Calculated properties

With r2SCAN, we obtain for hexagonal SrLa₄Ge₃ in P6̄c2, no. 188 a ΔH_f of -0.79 eV per atom. Calculations on rhombohedral Ac₃SbS₃ in R3c, no. 161 with r²SCAN+rVV10 yield a volume of 28.7 Å^3/atom.